Simulation summary

RbAg3Br4 [Pm-3m, #221]; PBEsol (remark: doubtful: the cell and its end members may not have kept one structure); excess enthalpy over a mechanical mixture of Fm-3m RbBr and Fm-3m AgBr 148.6 meV atom⁻¹